First-principles data

Q: What does DFT (PBE) give for MgSc2N2F2 in F-43m, #216?
A: The ε_s is 10.8.

Task: estimate the DFT (PBEsol) result for IrRh2Sn in I4/mmm, #139.
Answer: lattice parameter a 3.964 angstrom and lattice parameter c 7.647 angstrom

Task: estimate the PBEsol+D3 result for the (001) surface of GeO2 in Pa-3 (4.8 Å film).
Answer: ionization potential (IP) 7.56 eV

Q: What does DFT (PBEsol) give for a Ti-for-In substitution (TiIn) in Ba3In2O5F2 in I4/mmm, #139 (1 in every 4 substituted)?
A: The lattice parameter a is 4.170 angstrom, the lattice parameter c is 22.55 angstrom, the avg. dopant–NN distance (5 neighbors) is 1.936 angstrom and the relative variation of the volume per atom is -0.709 %.